DFT results

When Au substituting for Pd (site 1 of 4) in Pd13Al9 (P-3m1) (1 in 26) is calculated with r2SCAN+rVV10, the substitution energy E_sub is 0.37 eV.
When Pt-site Au (site 2 of 2) in Al9 Cu4 Pt2 (R3, No. 146) (1 in 4) is calculated with r2SCAN+SOC, the substitution energy E_sub is 1.91 eV.
We ran DFT (PBEsol) on Ni-site Ir in In3 Ni2 (P-3m1, No. 164) (1 in 12) and found that its substitution energy E_sub is 0.16 eV.
When O-site Se (site 2 of 3) in Ba6 F1 O5 (C2/m, No. 12) (1 in 15) is calculated with optPBE-vdW (remark: doubtful: it includes the strain energy of another functional's geometry), the substitution energy E_sub is 2.74 eV.
We ran PET-OMat-S (machine-learned potential) on Ca-site Sr in Ca1 Cu1 Ge2 Pt1 (I-4m2, No. 119) (1 in 5) and found that its substitution energy E_sub is 0.04 eV.
We ran HSE06 hybrid DFT on Si substituting for C (site 4 of 4) in Ta7NbC8 (P2/m) (1 in 16) and found that its substitution energy E_sub is 3.94 eV.
When Ga-site Sn (site 2 of 3) in Ga4 Ni3 Ru1 Y2 (P-4m2, No. 115) (1 in 16) is calculated with HSE06 hybrid DFT, the substitution energy E_sub is 0.27 eV.
We ran optB86b-vdW on C-site Si in C1 Hf2 N1 (R3m, No. 160) (1 in 7) (remark: doubtful: it includes the strain energy of another functional's geometry) and found that its substitution energy E_sub is 2.11 eV.
We ran r2SCAN meta-GGA on Si-site In in Rh3 Si1 (I4/mcm, No. 140) (1 in 8) and found that its substitution energy E_sub is 2.02 eV.
When Cr-site In in Cr1 Ir3 (Pm-3m, No. 221) (1 in 8) is calculated with vdW-DF-cx (remark: doubtful: it includes the strain energy of another functional's geometry), the substitution energy E_sub is 1.07 eV.
We ran MACE-MPA-0 (machine-learned potential) on Mg-site Mn (14-fold site) in Al1 Mg4 Sc5 (P4/mmm, No. 123) (1 in 16) and found that its substitution energy E_sub is 0.21 eV.
When Ca-site Ba (18-fold site) in Ca3 In4 Mg7 (P-1, No. 2) (1 in 6) is calculated with HSE06 hybrid DFT, the substitution energy E_sub is -0.18 eV.
We ran PET-OMat-S (machine-learned potential) on a substitutional Si atom (12-fold site) in β-W (1 in 32) and found that its substitution energy E_sub is -0.47 eV.
We ran rVV10 on As-site Si in As1 P3 (R3m, No. 160) (1 in 16) and found that its substitution energy E_sub is 0.09 eV.
When O-site Se in In1 O1 Y3 (P63/mmc, No. 194) (1 in 6) is calculated with r2SCAN meta-GGA, the substitution energy E_sub is 4.29 eV.
When Zn-site Al in As1 Ba2 N1 Zn1 (P21/m, No. 11) (1 in 8) is calculated with r2SCAN meta-GGA, the substitution energy E_sub is -0.26 eV.
When Pd-site Al in CdI2-type PdTe2 (1 in 9) is calculated with DFT (PBEsol), the substitution energy E_sub is 0.36 eV.
We ran SevenNet-l3i5 (machine-learned potential) on S-site Te (site 1 of 3) in ordered PbS0.5Se0.5 (Pm, No. 6) (1 in 12) and found that its substitution energy E_sub is 0.32 eV.
We ran OFR2 on Al-site Sn (next to 10 Al and 3 Co) in Al5 Co2 (P63/mmc, No. 194) (1 in 20) (remark: doubtful: it includes the strain energy of another functional's geometry) and found that its substitution energy E_sub is 1.19 eV.
When Sn-site As in C3 Ge1 Si3 Sn1 (Pm, No. 6) (1 in 4) is calculated with PBEsol+D3(BJ) (remark: doubtful: it includes the strain energy of another functional's geometry), the substitution energy E_sub is 0.93 eV.
We ran r2SCAN meta-GGA on Sn-site Bi in Co1 Sn2 Ta6 (P31m, No. 157) (1 in 6) and found that its substitution energy E_sub is 1.27 eV.
We ran r2SCAN meta-GGA on Sm-site Y in Cl1 O3 Se1 Sm1 (Pnma, No. 62) (1 in 4) and found that its substitution energy E_sub is -0.88 eV.
We ran DFT (PBEsol) on vanadium-site W in dreyerite (BiVO4) (1 in 6) and found that its substitution energy E_sub is 2.13 eV.
We ran PET-OMAD-S (machine-learned potential) on Sn-site Rh in Au5 Sn1 (R32, No. 155) (1 in 4) and found that its substitution energy E_sub is 0.93 eV.